Computed values

Experimentally, unstrained Ti4AlN3 (P63/mmc) has a band gap of 0 eV (a metal, no gap). When hexagonal Ti₄AlN₃ [P6₃/mmc, no. 194] (+3.6% shear strain between [1-100] and [11-20]) is calculated with HSE06 hybrid DFT, the calculated band gap is 0.00 eV.
When tetragonal Co₄Rh₅Zn [P4/mmm, no. 123] is calculated with DFT (PBEsol), the cell volume per atom is 12.3 Å3/atom.
We ran vdW-DF2 on tetragonal Sr₂ZnAg₄Ga₃ [P4̄m2, no. 115] (on the lattice of Sr2MgAg4Ga3) and found that its DOS within ~0.2 eV of EF is 0.544 states/eV per atom.
We ran HISS on trigonal SrRuTeO₆ [P312, no. 149] (-2.25% biaxial strain in the (0001) plane, other dimensions held) and found that its net spin moment is 0.22 μB/atom.
We ran PET-OMat-S (machine-learned potential) on triclinic Ti₁₀ON [P1̄, no. 2] (+2% uniaxial strain along [001], other dimensions held) and found that its energy relative to the unstrained structure is 4.148 meV atom⁻¹ and its uniaxial stress σ (positive in tension) is 4.325 GPa.
We ran r2SCAN+D3(BJ) on trigonal SrAg₂Te₂ [P3̄m1, no. 164] and found that its formation energy per atom is -0.85 eV per atom.
When rhombohedral Ga₅N₂PSb₂ [R3m, no. 160] (at 10 GPa) is calculated with r2SCAN meta-GGA, the calculated band gap is 0.00 eV.
We ran r2SCAN meta-GGA on TiP-type HfAs (+3% biaxial strain in the (0001) plane, other dimensions held) and found that its calculated band gap is 0.00 eV.
We ran HSE06 hybrid DFT on trigonal Ge₂Sn₄Se₅Te [P3m1, no. 156] and found that its calculated direct gap Eg,dir is 0.508 eV.
We ran r2SCAN+D3(BJ) on C2H7N3S2 [P-1] and found that its electron effective mass is 1.67 m0.
When orthorhombic Cd₅MnPt₆ [Immm, no. 71] is calculated with r2SCAN+rVV10, the calculated band gap is 0.00 eV.
We ran PET-OMat-S (machine-learned potential) on trigonal MgLaCo₂Sb₂ [P3̄m1, no. 164] and found that its formation energy per atom is -0.48 eV per atom.
We ran PET-OMat-S (machine-learned potential) on orthorhombic ordered Ti₀.₂₅Zr₀.₇₅Rh [Pmmm, no. 47] (remark: without LO-TO splitting) and found that its highest phonon wavenumber at q = 0 (without LO–TO splitting) is 239 cm^-1.
We ran DFT (PBEsol) on SrCaPt2O6 [C2/m] and found that its B0 is 161 GPa.
We ran MACE-MPA-0 (machine-learned potential) on YSc2AlN4 [C2/m] (-1% biaxial strain in the (010) plane) and found that its cell volume per atom is 11.5 Å3/atom.
When monoclinic ordered Mg₀.₂₅Zn₀.₇₅Se [Cm, no. 8] (Cm order with 46% unlike pairs) is calculated with HSE06 hybrid DFT, the formation energy per atom is -1.00 eV per atom.
When NdPt2SiGe [I4mm] (+1.2% shear strain between [001] and [100]) is calculated with MS0, the DOS within ~0.2 eV of EF is 0.768 states/eV per atom, the near-EF spin polarization is 0.90 % and the maximum local spin moment is 2.655 μ_B.
We ran PET-OMat-S (machine-learned potential) on cubic NbIrPb [F4̄3m, no. 216] and found that its longitudinal sound velocity vl (polycrystalline) is 4.258 km/s, its polycrystalline shear wave velocity is 2.083 km/s and its elastic Debye temperature θD is 251.8 K.
When orthorhombic C₄H₃F₂N [Pbca, no. 61] (at 2 GPa) is calculated with GW (G0W0 from r2SCAN), the calculated band gap is 5.91 eV.
When monoclinic CoCu₂Al₄ [C2/m, no. 12] is calculated with HISS, the DOS within ~0.2 eV of EF is 0.292 states/eV per atom.
When tetragonal Sc₄ZrAu [P4/mmm, no. 123] is calculated with DFT (PBEsol), the DOS within ~0.2 eV of EF is 1.444 states/eV per atom, the Hill shear modulus is 32.03 GPa, the modulus of elasticity (Hill average) is 83.25 GPa, the elastic stiffness c11 is 113.3 GPa, the elastic stiffness c12 is 30.10 GPa and the elastic stiffness c13 is 60.86 GPa.
We ran r2SCAN meta-GGA on KTlI2 [R-3m] and found that its orientationally averaged effective hole mass (harmonic average) is 1.080 m0.
When orthorhombic Sc₂PbSb [Cmcm, no. 63] is calculated with HSE06 hybrid DFT, the B0 is 69 GPa.
We ran SevenNet-0 (machine-learned potential) on rhombohedral Mg₂AgO₆I [R3, no. 146] (R3 order with 62% unlike pairs) and found that its relative energy taking the R3 atomic ordering with 100% unlike-species pairs as zero is 88.37 meV atom⁻¹.